Compound & Space group & Case & Functional & Remark & Result & expt. \\
\hline
Li2SnPbBr6 & Pm & - & r2SCAN+rVV10 & - & average electron effective mass 0.59 mₑ & - \\
Al5B2P2As5 & R3m & - & HSE06 & - & computed band gap 1.03 eV & - \\
MgYNi2P2 & P-3m1 & - & SevenNet-l3i5 (machine-learned potential) & - & elastic tensor component C44 35.61 GPa; νH 0.323; longitudinal wave velocity of the polycrystalline aggregate 5.564 km/s; polycrystalline transverse sound velocity 2.846 km/s; Debye temperature (elastic) 377.3 K & - \\
MgSc4Zr & P4/mmm & - & vdW-DF2 & - & density of states N(E) averaged over approximately EF ± 0.4 eV 1.558 states/eV per atom & - \\
WNbAl10 & P312 & - & WC & - & density of states N(E) averaged over approximately EF ± 0.4 eV 0.417 states/eV per atom & - \\
InGa4As5 & Imm2 & - & r2SCAN+D3(BJ)-ATM & - & mean atomic volume 23.5 Å^3/atom & - \\
HfNi2Cu & I4/mmm & - & r2SCAN-L & - & formation energy -0.36 eV/atom & - \\
LaCoNiAs2 & I-4m2 & under uniaxial strain of -3% in the [001] direction & HSE06 & - & computed band gap 0.00 eV & - \\
H-phase Ti2AlC & - & - & LDA & - & mean atomic volume 13.3 Å^3/atom & - \\
NbVMn2 & Cmmm & - & HSE06 & - & density of states N(E) averaged over approximately EF ± 0.4 eV 0.234 states/eV per atom & - \\
Sn4Ge7Si & P3m1 & - & MACE-MPA-0 (machine-learned potential) & - & modulus of rigidity (Hill average) 26.18 GPa; Young's modulus (Voigt–Reuss–Hill average) 68.66 GPa; elastic tensor component C11 92.30 GPa; elastic tensor component C12 42.51 GPa; elastic tensor component C13 40.02 GPa; elastic tensor component C33 118.2 GPa & - \\
B3As2Sb & Imm2 & -2.4% biaxial strain parallel to (010) & PBEsol & doubtful & mean electronic dielectric constant ε∞ 10.44; directionally averaged lattice thermal conductivity κL at 300 K 283.5 W/m·K; isotropic average of the lattice thermal conductivity tensor at 300 K in the absence of isotopic disorder 334.8 W/m·K; long-wavelength refractive index n∞ averaged over polarisation directions 3.231 & - \\
Rb2SICl3Br2 & Fmm2 & - & PBEsol & - & mean electronic dielectric constant ε∞ 4.763; long-wavelength refractive index n∞ averaged over polarisation directions 2.183 & - \\
strontium carbonate & Imm2 & - & PBEsol & - & static dielectric constant κ 7.8 & SrCO3 (strontianite, Pnma): static permittivity 8.85 (at 167 kHz) \\
CaAuAgSiGe & C2221 & - & vdW-DF2 & - & mean atomic volume 22.3 Å^3/atom & - \\
Sr2PdAl & R3m & - & HSE06 & - & density of states N(E) averaged over approximately EF ± 0.2 eV 0.678 states/eV per atom; Fermi-surface average of vF 4.969 10⁵ m/s & - \\
NiVF6 & R-3 & - & r²SCAN & not the ground state; doubtful: the run may have ended in a false, metastable or unconverged electronic or spin state; without LO-TO splitting & highest phonon wavenumber at q = 0 (without LO–TO splitting) 634 cm⁻¹ & - \\
lead metatantalate & P4/mmm & - & MACE-MPA-0 (machine-learned potential) & - & mean atomic volume 14.3 Å^3/atom & - \\
NiAuSn & I4/mmm & - & HISS+SOC & - & computed band gap 0.00 eV & - \\
Ca4PBiBr2 & P2/m & - & HISS & - & computed Eg^dir 1.425 eV & - \\
SnGe2Si5 & P3m1 & - & GFN1-xTB (tight binding) & - & mean atomic volume 23.5 Å^3/atom & - \\
TiNiCuAl & F-43m & at 12 GPa & PBEsol+DMFT & - & long-time d-shell moment in the paramagnet (maximum over sites) 0.106 Bohr magnetons; instantaneous d-shell moment (maximum over sites) 1.631 Bohr magnetons; m*/m_band 1.170 & - \\
Ge2S3 & R-3 & - & rVV10 & - & elastic tensor component C33 32.60 GPa; elastic tensor component C44 22.73 GPa; νH 0.291 & Ge2S3 (amorphous): Poisson's ratio 0.244 (glass) \\
Hg3Se2Te & P3m1 & - & PBEsol & - & mean atomic volume 30.8 Å^3/atom & - \\